Hf2Rh5Sn [Pbam] by DFT-r2SCAN → average Bader charge of Hf 1.77 e, average Bader charge of Rh -0.80 e, average Bader charge of Sn 0.46 e